Calculated properties

Crystal, Symmetry, Method, Result, measured
In4Ge5Se4Br2, R-3m, r²SCAN+rVV10, D_calc 5.19 g/cc; formation energy ΔE_cp relative to the most competing phases 60 meV/atom; E_coh 3.43 eV per atom, -
Ce2N2Se, P-3m1, r²SCAN, D_calc 6.89 g/cc; formation energy ΔE_cp relative to the most competing phases -113 meV/atom; E_coh 5.91 eV per atom, -
AcSeI, P4/nmm, vdW-DF-cx, D_calc 6.88 g/cc; formation energy ΔE_cp relative to the most competing phases 49 meV/atom, -
ZnBe2P2, R3m, r²SCAN, D_calc 3.24 g/cc; formation energy ΔE_cp relative to the most competing phases 41 meV/atom; E_coh 3.44 eV per atom, -
RbGeH3, R3m, r²SCAN, D_calc 2.54 g/cc; formation energy ΔE_cp relative to the most competing phases 24 meV/atom; E_coh 2.50 eV per atom, -
LaSb5O12, R-3m, r²SCAN, D_calc 6.12 g/cc; formation energy ΔE_cp relative to the most competing phases -21 meV/atom; E_coh 4.70 eV per atom, -
PtSeO3, C2/m, r²SCAN+rVV10, D_calc 7.34 g/cc; formation energy ΔE_cp relative to the most competing phases 95 meV/atom; E_coh 4.08 eV per atom, -
CdO, Fm-3m, r²SCAN, D_calc 8.18 g/cc; formation energy ΔE_cp relative to the most competing phases -339 meV/atom; E_coh 3.21 eV per atom, "density 8.15 g/cm³ (rock-salt), cohesive energy 3.2 eV per atom (rocksalt)"
HgICl, Cm, rev-vdW-DF2, D_calc 5.78 g/cc, -
Pb4PdRh, I422, r²SCAN, D_calc 12.55 g/cc; formation energy ΔE_cp relative to the most competing phases 18 meV/atom; E_coh 3.62 eV per atom; electronic DOS g(E_F) 0.53 per eV per atom, -
UBa2O2I2F4, I4/mmm, r²SCAN, D_calc 5.65 g/cc; formation energy ΔE_cp relative to the most competing phases 40 meV/atom; E_coh 5.23 eV per atom, -
IrLi2N, P6/mmm, r²SCAN, D_calc 7.33 g/cc; formation energy ΔE_cp relative to the most competing phases 60 meV/atom; E_coh 4.05 eV per atom; electronic DOS g(E_F) 0.18 per eV per atom, -
cubic antiperovskite Na3OI, -, r²SCAN+rVV10, D_calc 3.52 g/cc; formation energy ΔE_cp relative to the most competing phases -3 meV/atom; E_coh 2.98 eV per atom, -
In3Au3Li4Na2, I-4m2, r²SCAN, D_calc 7.55 g/cc; formation energy ΔE_cp relative to the most competing phases 37 meV/atom; E_coh 2.58 eV per atom; electronic DOS g(E_F) 0.32 per eV per atom, -
In2Sr, P63/mmc, r²SCAN, D_calc 5.90 g/cc; formation energy ΔE_cp relative to the most competing phases -104 meV/atom; E_coh 2.82 eV per atom; electronic DOS g(E_F) 0.10 per eV per atom, -
BaAlSn, P3m1, r²SCAN, D_calc 4.81 g/cc; formation energy ΔE_cp relative to the most competing phases 14 meV/atom; E_coh 3.53 eV per atom; electronic DOS g(E_F) 0.44 per eV per atom, -